When DyNi2P2 (I4/mmm) is calculated with r2SCAN, the formation energy is -1.11 eV atom⁻¹.

When Cd2GeI6 (R-3m) is calculated with r2SCAN+rVV10, the formation energy is -0.58 eV atom⁻¹.

When Ta4CrMn (P4/mmm) is calculated with r2SCAN, the formation energy is -0.01 eV atom⁻¹.

When cuspidine (Ca4Si2O7F2) is calculated with r2SCAN, the formation energy is -3.51 eV atom⁻¹.